When InB3P4 in P-43m (+1.6% uniaxial strain along [111]) is calculated with GFN1-xTB (tight binding), the strain energy E_s is 1.692 meV atom⁻¹ and the uniaxial stress (tension positive) is 2.186 GPa. We ran MACE-MPA-0 (machine-learned potential) on FeMnSSe in R3m (-2.4% biaxial strain in the (10-10) plane) and found that its strain energy E_s is 5.680 meV atom⁻¹ and its average of the two in-plane principal stresses (tension taken as positive) is -1.963 GPa. When c-boron arsenide (+2.25% shear strain between [001] and [110]) is calculated with DFT (PBEsol), the strain energy E_s is 3.203 meV atom⁻¹ and the shearing stress is 3.346 GPa. We ran PET-OMAD-S (machine-learned potential) on cubic strontium titanate (+1.5% biaxial strain in the (111) plane, other dimensions held) and found that its strain energy E_s is 6.770 meV atom⁻¹ and its average of the two in-plane principal stresses (tension taken as positive) is 5.939 GPa. When CdZnSSe in P3m1 (-3% biaxial strain in the (0001) plane) is calculated with PET-OMAD-S (machine-learned potential), the strain energy E_s is 13.53 meV atom⁻¹ and the average of the two in-plane principal stresses (tension taken as positive) is -3.215 GPa. We ran SevenNet-0 (machine-learned potential) on FeNi5O6 in C2/m (+2% biaxial strain in the (001) plane, other dimensions held) (remark: not the ground state) and found that its strain energy E_s is 7.459 meV atom⁻¹ and its average of the two in-plane principal stresses (tension taken as positive) is 6.305 GPa. We ran PET-OMAD-S (machine-learned potential) on W3MoO12 in P4 (+2% biaxial strain in the (001) plane, other dimensions held) and found that its strain energy E_s is 5.560 meV atom⁻¹ and its average of the two in-plane principal stresses (tension taken as positive) is 4.086 GPa. When FePtNi6 in Pmm2 (-1% biaxial strain in the (010) plane) is calculated with EAM (force field), the strain energy E_s is 1.967 meV atom⁻¹ and the average of the two in-plane principal stresses (tension taken as positive) is -2.776 GPa. We ran DFT (PBEsol) on hexagonal indium nitride (+1% biaxial strain in the (0001) plane) and found that its strain energy E_s is 2.151 meV atom⁻¹ and its average of the two in-plane principal stresses (tension taken as positive) is 2.444 GPa. We ran PET-OMat-S (machine-learned potential) on Cd2Hg3Se2Te3 in Imm2 (-3% biaxial strain in the (001) plane) and found that its strain energy E_s is 7.616 meV atom⁻¹ and its average of the two in-plane principal stresses (tension taken as positive) is -1.210 GPa. We ran DFT (PBE) on Co2Au2In3Al3 in Pm (-1.2% biaxial strain in the (001) plane) and found that its strain energy E_s is 2.627 meV atom⁻¹ and its average of the two in-plane principal stresses (tension taken as positive) is -1.760 GPa. We ran Stillinger-Weber (force field) on CdZn4S4Se in R3m (+2.25% shear strain between [1-100] and [0001]) and found that its strain energy E_s is 0.901 meV atom⁻¹ and its shearing stress is 0.603 GPa.